DFT results

Cu (Fm-3m), cleavage on the (211) plane, cut between atomic planes 0.73 Å apart by r2SCAN meta-GGA => areal density of broken bonds 63.9 per nm², P-wave modulus perpendicular to the plane 264 GPa
Co (Fm-3m), cleavage on the (100) plane, cut between atomic planes 1.73 Å apart by DFT (PBEsol) => areal density of broken bonds 66.5 per nm², P-wave modulus perpendicular to the plane 346 GPa
cubic aluminum (Fm-3m, no. 225), cleavage on the (210) plane, cut across the 0.89 Å interlayer gap by r2SCAN meta-GGA => areal density of broken bonds 56.2 per nm², P-wave modulus perpendicular to the plane 150 GPa
cubic IrAl (Pm-3m, no. 221), cleavage on the (110) plane, cleaved between atomic layers 2.12 Å apart, each surface terminated by both Ir and Al by r2SCAN meta-GGA => areal density of broken bonds 63.2 per nm², P-wave modulus perpendicular to the plane 428 GPa
hexagonal gallium nitride (P6₃mc, no. 186), cleavage on the (10-10) plane, B4 structure, cut through a 1.84 Å interplanar gap, each side ending in Ga and N atoms by r2SCAN meta-GGA => areal density of broken bonds 12.1 per nm², P-wave modulus perpendicular to the plane 361 GPa
cubic barium fluoride (Fm-3m, no. 225), cleavage on the (110) plane, C1 (fluorite) structure, split between adjacent atomic planes spaced 2.19 Å, Ba and F in the top layer of each half by r2SCAN meta-GGA => areal density of broken bonds 29.5 per nm², P-wave modulus perpendicular to the plane 96 GPa
monoclinic gallium oxide (C2/m, no. 12), cleavage on the (001) plane, β-gallia structure, a > c > b, β = 104°, cleavage between two adjacent oxygen planes separated by 0.71 Å by r2SCAN meta-GGA => areal density of broken bonds 21.4 per nm², P-wave modulus perpendicular to the plane 357 GPa
monoclinic hafnium oxide (P2₁/c, no. 14), cleavage on the (010) plane, monoclinic baddeleyite phase, a < b < c, β = 100°, cleaved between atomic layers 0.08 Å apart, both surfaces O-terminated by r2SCAN meta-GGA => areal density of broken bonds 30.1 per nm², P-wave modulus perpendicular to the plane 446 GPa
ZnS (F-43m), cleavage on the (110) plane, cut between atomic planes 1.91 Å apart, with Zn and S outermost on both sides by r2SCAN meta-GGA => areal density of broken bonds 9.7 per nm², P-wave modulus perpendicular to the plane 137 GPa
hexagonal ruthenium (P6₃/mmc, no. 194), cleavage on the (10-10) plane, cut across the 1.56 Å interlayer gap by r2SCAN meta-GGA => areal density of broken bonds 52.1 per nm², P-wave modulus perpendicular to the plane 603 GPa